At the rev-vdW-DF2 level, the reaction CH3C(CH)NH2* → CH3C(C)NH2* + H* on Pt(111) (remark: not checked against measurements) shows a reaction energy at infinite separation of the adsorbed species of -0.36 eV.